rev-vdW-DF2 gives Al(CH3)2Cl(ads) → Al(CH3)Cl(ads) + CH3(ads) on RhAl(110) (Al/Rh termination, Al precoverage 15.8 nm⁻²) (simulation cell of 1.01 nm² in the surface plane) (remark: the surface itself rearranges) an Al-C separation at the saddle point for the dissociating bond of 2.61 angstrom, an absolute value of the transition-state imaginary frequency, frozen slab of 67 1/cm and a ΔZPE‡ (forward) of -0.01 eV. rev-vdW-DF2 predicts that the reaction Al(C2H5)(dmap)* → Al(dmap)* + C2H5* on Al/Cu-terminated η2-CuAl(001) (axes b < c < a) (dmap: 1-dimethylamino-2-propoxide) has an Al-C separation at the saddle point for the dissociating bond of 3.92 angstrom, an absolute value of the transition-state imaginary frequency, frozen slab of 46 1/cm, a net Bader charge of the adsorbate at the transition state of -0.79 e and a ΔZPE‡ (forward) of -0.02 eV.